Simulation summary

loss of one H atom from adsorbed SiH2Cl2 to the surface, forming SiHCl2* and H*, on Si-terminated TaSi2(10-12) | harmonic transition-state theory on r²SCAN+rVV10//rev-vdW-DF2 (remark: the same calculation in rev-vdW-DF2 missed its lab check on barriers) | log10 k_fwd (s⁻¹) at 200 °C: 12.9 | log10 k_fwd (s⁻¹) at 300 °C: 13.0 | log10 k_fwd (s⁻¹) at 400 °C: 13.0 | log10(k_rev/s⁻¹) at 300 °C, per site at unit coverages: 8.8 | reactive sticking coefficient at 300 °C (log10): 0.0
*MoOI3 → *MoOI2 + *I on Mo(110) predosed with oxygen to 8.0 atoms nm⁻², 1.12 nm² cell | harmonic transition-state theory on r²SCAN+rVV10//rev-vdW-DF2 (remark: the same calculation in rev-vdW-DF2 missed its lab check on clean surfaces' barriers; the layer rearranges into a higher form than its reference, and a lower one may exist; the barrier may be too high, as the path starts above the reactants' lowest state; the saddle has no imaginary mode on a rigid slab) | log10 k_fwd (s⁻¹) at 200 °C: 6.1 | log10 k_fwd (s⁻¹) at 300 °C: 7.2 | log10 k_fwd (s⁻¹) at 400 °C: 8.0 | log10(k_rev/s⁻¹) at 300 °C, per site at unit coverages: 4.8